[r2SCAN+rVV10] α-cristobalite SiO2(101) surface with 4.9 single silanol groups per nm², I atom (bonded to Ti; one of 4 alike) of intact adsorbed TiI4, coverage 0.61 per nm²: d_I-Ti = 2.58 Å, height above the topmost non-hydrogen atom of the adsorbate-free surface = 1.8 Å